Q: What does rev-vdW-DF2 give for BBB* on Ru(101̄5)?
A: The nearest surface Ru distance from adsorbate B is 2.09 Å and the boron–boron bond length in the adsorbate is 1.70 Å.